Calculated properties

Within r2SCAN+D3(BJ)-ATM, KRb3F8 (Immm) is found to have an average volume per atom of 18 Å³ per atom.
Within r2SCAN meta-GGA, InGaAl2N4 (indium gallium aluminum nitride) (R-3m, No. 166) (external pressure of 10 GPa) is found to have an a of 2.960 angstrom, a c-axis length of 29.30 angstrom, a ρ of 6.598 g/cm3, an avg. NN distance rNN of 2.068 angstrom, a distance from aluminum to the closest atom in its first coordination shell of 2.028 angstrom and a longest Al–neighbour distance in the first coordination sphere of 2.045 angstrom.